Computed values

With rev-vdW-DF2, we obtain for a 6-atom Pt cluster on β-Si3N4(10-10) with 4.5 NH2 and 4.5 NH per nm² (lowest form found, unreacted with the surface) (remark: the same calculation in r2SCAN+rVV10 missed its lab check; an atom lies within the surface; a lower flat form between the capping groups may have been missed; rests on an intact structure that is metastable against reacting with the surface; the flat form isn't level) an Eb/n relative to isolated adatoms (positive = attractive) of 1.51 eV.